| Formula | Symmetry | Case | Functional | Remark | Result |
|---|---|---|---|---|---|
| adsorbed Al atom on Al/Ru-terminated Ru₂Al₃(112) (Os₂Al₃ structure) | - | ideal surface with the energetically preferred termination | PBEsol | not checked against measurements; this ideal face wouldn't be stable in equilibrium; uses lower magnetic states in which it wasn't relaxed | E_f^eff at 300 °C (relative to stoichiometric bulk) -0.03 eV |
| Cu adatom on Al-terminated θ-CuAl2(001) | - | ideal surface with the energetically preferred termination | r2SCAN | not checked against measurements | E_f^eff at 300 °C (relative to stoichiometric bulk) 0.65 eV |
| adsorbed Nb atom on the mixed Nb–Si termination of C40-type NbSi₂(112̄0) | - | ideal surface with the energetically preferred termination | r2SCAN | not checked against measurements; uses lower magnetic states in which it wasn't relaxed; this ideal face wouldn't be stable in equilibrium | E_f^eff at 300 °C (relative to stoichiometric bulk) 1.25 eV |
| Al₃Nb | I4/mmm, no. 139 | V_{Nb}, D0_22 structure | PBEsol | the same calculation in r2SCAN missed its lab check on diffusion in compounds | effective defect formation energy in the stoichiometric compound at 300 °C 1.74 eV |